A surface Ru atom (bonded to H and 9 Ru; level with the adsorbate-free surface's top heavy atom; one of 4 alike) beside reacted SiH4 (split into SiH (on Ru) and 3 × H (on Ru)) on clean Ru(0001) surface (coverage 0.99 × 10¹⁴ cm⁻²) was studied in r²SCAN ΔSCF on r²SCAN+rVV10 geometries (remark: its lab check passed, but had no case like this; other products may be lower), where its Fermi-referenced Ru 3d5/2 XPS binding energy calibrated to a single measured peak equals 279.69 eV, its XPS chemical shift of Ru 3d5/2 from the substrate component equals -0.30 eV, its Ru 3d5/2 CLS in the initial-state approximation, relative to the substrate peak equals -0.23 eV and its final-state component of the Ru 3d5/2 CLS (referenced to the substrate line) equals -0.07 eV.